Calculated properties

amorphous Al2O3 bearing 7.2 OH groups per square nanometer, Al atom (bonded to 3 C, and to O of the surface) of intact adsorbed AlEt3, coverage 0.90 per nm²; HSE06 ΔSCF on r²SCAN+rVV10 geometries (remark: its lab check passed, but had no case like this; one small patch, and a learned potential made the glass; the surface is metastable, as it has a lower form; its calibration, in a metal, may not carry over); Al 2p3/2 core-level binding energy (CLBE, from the surface's pre-adsorption vacuum level, aligned to one measured peak): 76.80 eV
Ru(0001), with a quarter layer of O in hcp hollows (2×2), Al atom (bonded to O and 2 C, and to O of the surface) of intact adsorbed AlMe2(OiPr), coverage 0.99 per nm²; PBEsol ΔSCF on r²SCAN+rVV10 geometries (remark: its lab check passed, but had no case like this; its calibration, in a metal, may not carry over); Fermi-referenced Al 2p3/2 XPS binding energy calibrated to a single measured peak: 72.51 eV
clean Al(111), surface Al atom (bonded to 6 Al, and to C of the adsorbate; 0.7 Å above the adsorbate-free surface's top heavy atom) beside reacted GaMe3 (split into C2H6Ga (on Al) and CH3 (on Al)), coverage 0.91 per nm²; PBEsol ΔSCF on r²SCAN+rVV10 geometries (remark: its lab check passed, but had no case like this; other products may be lower); Fermi-referenced Al 2p3/2 XPS binding energy calibrated to a single measured peak: 72.60 eV; Al 2p3/2 BE shift from the substrate signal: -0.04 eV
bare AlN(10-10), surface Al atom (bonded to 3 N, and to F of the adsorbate; 0.1 Å below the adsorbate-free surface's top heavy atom) beside intact adsorbed SF6, coverage 1.08 per nm²; HSE06 ΔSCF on r²SCAN+rVV10 geometries (remark: its lab check passed, but had no case like this; its calibration, in a metal, may not carry over; at best metastable, as a reacted form is lower); Al 2p3/2 core-level binding energy (CLBE, from the surface's pre-adsorption vacuum level, aligned to one measured peak): 78.38 eV
clean (110) surface of NiAl, surface Al atom (bonded to 6 Ni and 4 Al, and to Cl of the adsorbate; 0.1 Å above the adsorbate-free surface's top heavy atom; one of 4 alike) beside intact adsorbed TaCl5, coverage 1.08 per nm²; r²SCAN ΔSCF on r²SCAN+rVV10 geometries (remark: its lab check passed, but had no case like this; its calibration, in a metal, may not carry over); Fermi-referenced Al 2p3/2 XPS binding energy calibrated to a single measured peak: 72.85 eV
α-quartz SiO2(0001) with 9.7 geminal silanols per nm², Al atom (bonded to 2 C and Cl, and to O of the surface) of intact adsorbed AlMe2Cl, coverage 0.70 per nm²; r²SCAN ΔSCF on r²SCAN+rVV10 geometries (remark: its lab check passed, but had no case like this; its calibration, in a metal, may not carry over); Al 2p3/2 core-level binding energy (CLBE, from the surface's pre-adsorption vacuum level, aligned to one measured peak): 78.90 eV
clean (110) surface of RuAl, Al atom (in CH3AlCl; bonded to C and Cl, and to 2 Ru of the surface) of reacted AlMeCl2 (split into CH3AlCl (on Ru) and Cl (on Al and Ru)), coverage 1.00 per nm²; r²SCAN ΔSCF on r²SCAN+rVV10 geometries (remark: its lab check passed, but had no case like this; its calibration, in a metal, may not carry over; other products may be lower); Fermi-referenced Al 2p3/2 XPS binding energy calibrated to a single measured peak: 72.85 eV
bare Si(100) in the p(2×2) buckled-dimer reconstruction, Al atom (bonded to O and 2 C, and to Si of the surface) of intact adsorbed AlMe2(OiPr), coverage 0.85 per nm²; PBEsol ΔSCF on r²SCAN+rVV10 geometries (remark: its lab check passed, but had no case like this; its calibration, in a metal, may not carry over; at best metastable, as a reacted form is lower); Al 2p3/2 core-level binding energy (CLBE, from the surface's pre-adsorption vacuum level, aligned to one measured peak): 77.73 eV